Q: What does GFN1-xTB (tight binding) give for orthorhombic TaW3Se8 (Pmm2)?
A: The density of states N(E) averaged over approximately EF ± 0.4 eV is 0.288 states/eV per atom, the G_Hill is 36.04 GPa and the Hill-averaged Young's modulus is 89.07 GPa.

Q: What does DFT (PBEsol) give for trigonal NbWAl10 (P312) (remark: doubtful)?
A: The density of states N(E) averaged over approximately EF ± 0.4 eV is 0.305 states/eV per atom.

Task: estimate the r²SCAN+D3(BJ)-ATM+SOC result for Sc3B5N8 (P3m1).
Answer: density of states N(E) averaged over approximately EF ± 0.4 eV 0.252 states/eV per atom

Q: What does DFT (PBEsol) give for monoclinic PtCo7Ge7Si (Cm) (-2% (010) biaxial strain) (remark: doubtful)?
A: The density of states N(E) averaged over approximately EF ± 0.4 eV is 0.600 states/eV per atom.

Q: What does DFT (PBE) give for orthorhombic Lu4PdGe8 (Pmm2) (at 10 GPa)?
A: The density of states N(E) averaged over approximately EF ± 0.4 eV is 0.330 states/eV per atom.

Task: estimate the DFT (PBEsol) result for cubic Nd2V2O7 (Fd-3m).
Answer: density of states N(E) averaged over approximately EF ± 0.4 eV 1.349 states/eV per atom, electron spin polarization in an energy window around EF 98.84 % and maximum atom-resolved spin moment 2.858 μ_B

Q: What does DFT (r2SCAN) give for orthorhombic HfNiSi2 (Pmm2) (at 20 GPa)?
A: The density of states N(E) averaged over approximately EF ± 0.4 eV is 0.354 states/eV per atom.

Q: What does DFT (PBE) give for orthorhombic dicobalt germanide (Pnma) (-1.5% strain applied along the [100] axis)?
A: The density of states N(E) averaged over approximately EF ± 0.4 eV is 1.019 states/eV per atom, the electron spin polarization in an energy window around EF is -28.00 %, the maximum atom-resolved spin moment is 0.764 μ_B, the strain-induced change in total energy is 1.884 meV per atom and the uniaxial stress (tension positive) is -3.446 GPa.